Relaxed structures from a DFT study of CHCHCCHCHCO adsorbed on Rh(100)

They can include metastable forms and reference structures, such as a clean host or a free molecule. Learned potentials proposed many of the starting structures, and made any amorphous part.

A slab (C6H4ORh80), relaxed in rev-vdW-DF2 with the first 48 atoms held:
91
Lattice="10.7803 0 0 0 10.7803 0 0 0 25" pbc="T T F"
Rh 0 0 6
Rh 2.695 0 6
Rh 5.39 0 6
Rh 8.085 0 6
Rh 0 2.695 6
Rh 2.695 2.695 6
Rh 5.39 2.695 6
Rh 8.085 2.695 6
Rh 0 5.39 6
Rh 2.695 5.39 6
Rh 5.39 5.39 6
Rh 8.085 5.39 6
Rh 0 8.085 6
Rh 2.695 8.085 6
Rh 5.39 8.085 6
Rh 8.085 8.085 6
Rh 1.347 1.347 7.906
Rh 4.043 1.347 7.906
Rh 6.738 1.347 7.906
Rh 9.433 1.347 7.906
Rh 1.347 4.043 7.906
Rh 4.043 4.043 7.906
Rh 6.738 4.043 7.906
Rh 9.433 4.043 7.906
Rh 1.347 6.738 7.906
Rh 4.043 6.738 7.906
Rh 6.738 6.738 7.906
Rh 9.433 6.738 7.906
Rh 1.347 9.433 7.906
Rh 4.043 9.433 7.906
Rh 6.738 9.433 7.906
Rh 9.433 9.433 7.906
Rh 0 0 9.811
Rh 2.695 0 9.811
Rh 5.39 0 9.811
Rh 8.085 0 9.811
Rh 0 2.695 9.811
Rh 2.695 2.695 9.811
Rh 5.39 2.695 9.811
Rh 8.085 2.695 9.811
Rh 0 5.39 9.811
Rh 2.695 5.39 9.811
Rh 5.39 5.39 9.811
Rh 8.085 5.39 9.811
Rh 0 8.085 9.811
Rh 2.695 8.085 9.811
Rh 5.39 8.085 9.811
Rh 8.085 8.085 9.811
Rh 6.732 1.335 11.746
Rh 1.336 1.351 11.728
Rh 4.036 1.351 11.726
Rh 1.35 4.037 11.731
Rh 6.745 4.032 11.742
Rh 1.353 6.736 11.72
Rh 4.036 6.734 11.712
Rh 6.741 6.727 11.727
Rh 9.442 6.741 11.72
Rh 1.357 9.435 11.723
Rh 6.737 9.431 11.729
Rh 9.441 9.432 11.711
Rh 4.041 9.451 11.721
Rh 9.416 1.331 11.75
Rh 4.076 4.043 11.772
Rh 9.415 4.058 11.754
Rh 2.685 0.001 13.549
Rh 0.012 5.392 13.55
Rh 0.037 8.085 13.542
Rh 2.709 8.085 13.546
Rh 2.678 2.693 13.553
Rh 8.079 2.675 13.645
Rh 10.762 2.696 13.557
Rh 2.687 5.394 13.552
Rh 5.357 5.394 13.616
Rh 8.123 5.386 13.609
Rh 5.361 8.063 13.593
Rh 8.196 8.086 13.618
Rh 5.314 10.727 13.633
Rh 0.02 10.774 13.552
Rh 5.339 2.682 13.653
Rh 8.175 10.75 13.675
C 6.66 7.468 14.958
C 6.652 10.74 15.093
C 6.759 2.493 15.158
O 6.691 6.144 15.168
C 6.176 1.247 15.556
C 7.556 8.354 15.669
C 7.514 9.803 15.726
H 6.71 3.323 15.88
H 5.494 1.243 16.418
H 8.238 7.878 16.384
H 8.163 10.224 16.506

A slab (C6H4ORh80), relaxed in rev-vdW-DF2 with the first 48 atoms held:
91
Lattice="10.7803 0 0 0 10.7803 0 0 0 25" pbc="T T F"
Rh 0 0 6
Rh 2.695 0 6
Rh 5.39 0 6
Rh 8.085 0 6
Rh 0 2.695 6
Rh 2.695 2.695 6
Rh 5.39 2.695 6
Rh 8.085 2.695 6
Rh 0 5.39 6
Rh 2.695 5.39 6
Rh 5.39 5.39 6
Rh 8.085 5.39 6
Rh 0 8.085 6
Rh 2.695 8.085 6
Rh 5.39 8.085 6
Rh 8.085 8.085 6
Rh 1.347 1.347 7.906
Rh 4.043 1.347 7.906
Rh 6.738 1.347 7.906
Rh 9.433 1.347 7.906
Rh 1.347 4.043 7.906
Rh 4.043 4.043 7.906
Rh 6.738 4.043 7.906
Rh 9.433 4.043 7.906
Rh 1.347 6.738 7.906
Rh 4.043 6.738 7.906
Rh 6.738 6.738 7.906
Rh 9.433 6.738 7.906
Rh 1.347 9.433 7.906
Rh 4.043 9.433 7.906
Rh 6.738 9.433 7.906
Rh 9.433 9.433 7.906
Rh 0 0 9.811
Rh 2.695 0 9.811
Rh 5.39 0 9.811
Rh 8.085 0 9.811
Rh 0 2.695 9.811
Rh 2.695 2.695 9.811
Rh 5.39 2.695 9.811
Rh 8.085 2.695 9.811
Rh 0 5.39 9.811
Rh 2.695 5.39 9.811
Rh 5.39 5.39 9.811
Rh 8.085 5.39 9.811
Rh 0 8.085 9.811
Rh 2.695 8.085 9.811
Rh 5.39 8.085 9.811
Rh 8.085 8.085 9.811
Rh 1.349 1.328 11.734
Rh 4.028 1.351 11.742
Rh 6.745 1.353 11.73
Rh 1.354 4.019 11.716
Rh 4.054 4.043 11.719
Rh 6.754 4.053 11.733
Rh 9.439 4.057 11.737
Rh 1.352 6.729 11.732
Rh 4.047 6.74 11.728
Rh 6.743 6.741 11.739
Rh 9.43 6.737 11.719
Rh 1.341 9.409 11.742
Rh 4.025 9.414 11.746
Rh 6.724 9.438 11.725
Rh 9.416 9.449 11.709
Rh 9.445 1.381 11.753
Rh 8.076 0.007 13.549
Rh 5.41 2.697 13.545
Rh 5.415 5.386 13.546
Rh 10.773 10.779 13.539
Rh 2.762 2.639 13.597
Rh 8.072 2.725 13.561
Rh 10.743 2.653 13.625
Rh 2.79 5.365 13.622
Rh 5.37 8.086 13.556
Rh 8.064 8.118 13.608
Rh 10.763 8.177 13.586
Rh 2.696 10.747 13.561
Rh 5.386 10.773 13.55
Rh 0.008 5.3 13.699
Rh 8.132 5.442 13.681
Rh 2.654 8.022 13.66
C 1.39 4.561 14.975
C 0.191 6.796 15.052
O 1.415 3.252 15.18
C 8.458 6.821 15.162
C 1.551 6.885 15.588
C 9.749 7.329 15.565
C 2.152 5.572 15.681
H 7.661 6.867 15.922
H 1.823 7.664 16.312
H 2.941 5.334 16.4
H 9.786 8.012 16.428

A slab (C6H4ORh80), relaxed in rev-vdW-DF2 with the first 48 atoms held:
91
Lattice="10.7803 0 0 0 10.7803 0 0 0 25" pbc="T T F"
Rh 0 0 6
Rh 2.695 0 6
Rh 5.39 0 6
Rh 8.085 0 6
Rh 0 2.695 6
Rh 2.695 2.695 6
Rh 5.39 2.695 6
Rh 8.085 2.695 6
Rh 0 5.39 6
Rh 2.695 5.39 6
Rh 5.39 5.39 6
Rh 8.085 5.39 6
Rh 0 8.085 6
Rh 2.695 8.085 6
Rh 5.39 8.085 6
Rh 8.085 8.085 6
Rh 1.347 1.347 7.906
Rh 4.043 1.347 7.906
Rh 6.738 1.347 7.906
Rh 9.433 1.347 7.906
Rh 1.347 4.043 7.906
Rh 4.043 4.043 7.906
Rh 6.738 4.043 7.906
Rh 9.433 4.043 7.906
Rh 1.347 6.738 7.906
Rh 4.043 6.738 7.906
Rh 6.738 6.738 7.906
Rh 9.433 6.738 7.906
Rh 1.347 9.433 7.906
Rh 4.043 9.433 7.906
Rh 6.738 9.433 7.906
Rh 9.433 9.433 7.906
Rh 0 0 9.811
Rh 2.695 0 9.811
Rh 5.39 0 9.811
Rh 8.085 0 9.811
Rh 0 2.695 9.811
Rh 2.695 2.695 9.811
Rh 5.39 2.695 9.811
Rh 8.085 2.695 9.811
Rh 0 5.39 9.811
Rh 2.695 5.39 9.811
Rh 5.39 5.39 9.811
Rh 8.085 5.39 9.811
Rh 0 8.085 9.811
Rh 2.695 8.085 9.811
Rh 5.39 8.085 9.811
Rh 8.085 8.085 9.811
Rh 4.034 1.349 11.744
Rh 6.731 1.348 11.733
Rh 1.345 1.353 11.72
Rh 9.421 1.351 11.721
Rh 1.344 4.04 11.732
Rh 4.037 4.046 11.724
Rh 6.745 4.039 11.726
Rh 9.452 4.048 11.741
Rh 4.035 6.742 11.73
Rh 6.752 6.733 11.741
Rh 9.431 6.745 11.733
Rh 1.369 9.427 11.714
Rh 4.051 9.438 11.73
Rh 9.41 9.43 11.708
Rh 6.738 9.451 11.743
Rh 1.334 6.721 11.753
Rh 5.385 2.704 13.54
Rh 5.373 5.391 13.545
Rh 0.001 8.107 13.537
Rh 10.762 10.702 13.526
Rh 8.114 0.045 13.642
Rh 2.691 2.69 13.628
Rh 8.013 2.711 13.644
Rh 0.038 5.446 13.621
Rh 2.71 5.387 13.554
Rh 8.023 5.447 13.601
Rh 2.701 8.108 13.555
Rh 5.389 8.095 13.551
Rh 8.081 8.115 13.554
Rh 5.387 10.778 13.563
Rh 2.66 0.025 13.658
Rh 0.027 2.769 13.779
C 9.398 3.54 14.991
C 10.511 1.103 15.061
C 2.252 1.368 15.154
O 9.382 4.847 15.193
C 9.135 1.194 15.566
C 0.915 1.692 15.611
C 8.636 2.541 15.712
H 3.044 1.449 15.918
H 8.753 0.406 16.227
H 7.858 2.804 16.436
H 0.821 2.267 16.546

A slab (C6H4ORh80), relaxed in rev-vdW-DF2 with the first 48 atoms held:
91
Lattice="10.7803 0 0 0 10.7803 0 0 0 25" pbc="T T F"
Rh 0 0 6
Rh 2.695 0 6
Rh 5.39 0 6
Rh 8.085 0 6
Rh 0 2.695 6
Rh 2.695 2.695 6
Rh 5.39 2.695 6
Rh 8.085 2.695 6
Rh 0 5.39 6
Rh 2.695 5.39 6
Rh 5.39 5.39 6
Rh 8.085 5.39 6
Rh 0 8.085 6
Rh 2.695 8.085 6
Rh 5.39 8.085 6
Rh 8.085 8.085 6
Rh 1.347 1.347 7.906
Rh 4.043 1.347 7.906
Rh 6.738 1.347 7.906
Rh 9.433 1.347 7.906
Rh 1.347 4.043 7.906
Rh 4.043 4.043 7.906
Rh 6.738 4.043 7.906
Rh 9.433 4.043 7.906
Rh 1.347 6.738 7.906
Rh 4.043 6.738 7.906
Rh 6.738 6.738 7.906
Rh 9.433 6.738 7.906
Rh 1.347 9.433 7.906
Rh 4.043 9.433 7.906
Rh 6.738 9.433 7.906
Rh 9.433 9.433 7.906
Rh 0 0 9.811
Rh 2.695 0 9.811
Rh 5.39 0 9.811
Rh 8.085 0 9.811
Rh 0 2.695 9.811
Rh 2.695 2.695 9.811
Rh 5.39 2.695 9.811
Rh 8.085 2.695 9.811
Rh 0 5.39 9.811
Rh 2.695 5.39 9.811
Rh 5.39 5.39 9.811
Rh 8.085 5.39 9.811
Rh 0 8.085 9.811
Rh 2.695 8.085 9.811
Rh 5.39 8.085 9.811
Rh 8.085 8.085 9.811
Rh 4.044 1.341 11.732
Rh 9.44 1.343 11.73
Rh 6.723 1.353 11.741
Rh 1.351 4.045 11.732
Rh 4.023 4.038 11.741
Rh 6.729 4.047 11.728
Rh 9.438 4.039 11.724
Rh 1.35 6.732 11.721
Rh 4.054 6.734 11.721
Rh 6.744 6.736 11.733
Rh 9.442 6.736 11.744
Rh 1.327 9.438 11.714
Rh 4.065 9.436 11.707
Rh 6.737 9.415 11.743
Rh 9.425 9.428 11.73
Rh 1.361 1.363 11.753
Rh 8.102 2.694 13.545
Rh 8.09 5.382 13.541
Rh 2.715 8.162 13.528
Rh 2.695 10.758 13.537
Rh 2.656 2.637 13.621
Rh 5.453 2.638 13.601
Rh 10.765 2.698 13.554
Rh 0.004 5.394 13.628
Rh 5.461 5.375 13.647
Rh 5.364 8.046 13.636
Rh 8.089 8.088 13.563
Rh 5.394 10.752 13.553
Rh 8.086 10.771 13.551
Rh 10.775 10.757 13.555
Rh 0.036 8.06 13.658
Rh 2.669 5.314 13.779
C 4.076 4.538 14.992
C 2.969 6.978 15.061
O 4.092 3.232 15.194
C 0.446 6.717 15.154
C 1.783 6.39 15.61
C 4.343 6.881 15.569
C 4.839 5.534 15.716
H 10.435 6.637 15.918
H 4.731 7.672 16.221
H 5.617 5.268 16.439
H 1.874 5.813 16.543

A slab (C6H4ORh80), relaxed in rev-vdW-DF2 with the first 48 atoms held:
91
Lattice="10.7803 0 0 0 10.7803 0 0 0 25" pbc="T T F"
Rh 0 0 6
Rh 2.695 0 6
Rh 5.39 0 6
Rh 8.085 0 6
Rh 0 2.695 6
Rh 2.695 2.695 6
Rh 5.39 2.695 6
Rh 8.085 2.695 6
Rh 0 5.39 6
Rh 2.695 5.39 6
Rh 5.39 5.39 6
Rh 8.085 5.39 6
Rh 0 8.085 6
Rh 2.695 8.085 6
Rh 5.39 8.085 6
Rh 8.085 8.085 6
Rh 1.347 1.347 7.906
Rh 4.043 1.347 7.906
Rh 6.738 1.347 7.906
Rh 9.433 1.347 7.906
Rh 1.347 4.043 7.906
Rh 4.043 4.043 7.906
Rh 6.738 4.043 7.906
Rh 9.433 4.043 7.906
Rh 1.347 6.738 7.906
Rh 4.043 6.738 7.906
Rh 6.738 6.738 7.906
Rh 9.433 6.738 7.906
Rh 1.347 9.433 7.906
Rh 4.043 9.433 7.906
Rh 6.738 9.433 7.906
Rh 9.433 9.433 7.906
Rh 0 0 9.811
Rh 2.695 0 9.811
Rh 5.39 0 9.811
Rh 8.085 0 9.811
Rh 0 2.695 9.811
Rh 2.695 2.695 9.811
Rh 5.39 2.695 9.811
Rh 8.085 2.695 9.811
Rh 0 5.39 9.811
Rh 2.695 5.39 9.811
Rh 5.39 5.39 9.811
Rh 8.085 5.39 9.811
Rh 0 8.085 9.811
Rh 2.695 8.085 9.811
Rh 5.39 8.085 9.811
Rh 8.085 8.085 9.811
Rh 1.346 1.329 11.721
Rh 4.042 1.349 11.729
Rh 6.746 1.348 11.71
Rh 9.442 1.345 11.724
Rh 1.341 4.046 11.712
Rh 6.747 4.039 11.72
Rh 9.439 4.044 11.721
Rh 4.046 4.053 11.727
Rh 4.05 6.747 11.742
Rh 9.435 6.743 11.731
Rh 1.341 9.429 11.726
Rh 4.037 9.445 11.746
Rh 9.422 9.429 11.728
Rh 1.381 6.737 11.773
Rh 6.721 6.722 11.754
Rh 6.722 9.449 11.75
Rh 0.015 2.695 13.547
Rh 8.122 2.696 13.542
Rh 8.097 5.388 13.55
Rh 10.77 10.779 13.549
Rh 8.105 0.007 13.552
Rh 2.619 0.052 13.632
Rh 2.666 2.716 13.593
Rh 5.5 2.693 13.618
Rh 2.663 5.385 13.617
Rh 5.428 5.394 13.608
Rh 10.772 5.386 13.552
Rh 5.384 8.105 13.644
Rh 8.067 8.084 13.557
Rh 10.764 8.087 13.553
Rh 5.481 0.029 13.676
Rh 2.645 8.098 13.653
C 3.965 3.31 14.959
C 3.957 0.037 15.093
O 3.999 4.634 15.168
C 4.065 8.284 15.158
C 3.483 9.53 15.557
C 4.817 0.974 15.727
C 4.86 2.423 15.669
H 4.016 7.455 15.881
H 5.543 2.898 16.384
H 2.801 9.533 16.42
H 5.464 0.553 16.508
